First-principles data

RPBE predicts that silicon dangling bond with two Si neighbors and one O neighbor, near the interface between Si(001) and Al₂O₃ (0.6 Å into the Si from interface 1, the upper (001) face of Si against Al2O3, total charge 0, reaction: among the atoms of Si-H + HCl, a step that breaks Si-H and O-H and forms Si-Cl, Al-O and H-H) (remark: one path at one site in one model; a more direct path may be much lower; not checked against measurements) has an energy of the transition state relative to the neutral passivated site alone and HCl in the gas of 1.87 eV.
RPBE predicts that germanium dangling bond with two Ge neighbors and one O neighbor, near the interface between Ge(001) and GeO₂ (0.9 Å into the Ge from interface 1, total charge 0, reaction: among the atoms of Ge-H + HCl, a step that breaks Ge-H and O-H and forms Ge-Cl and H-H) (remark: one path at one site in one model; a more direct path may be much lower; not checked against measurements) has an energy of the transition state relative to the neutral passivated site alone and HCl in the gas of 2.22 eV.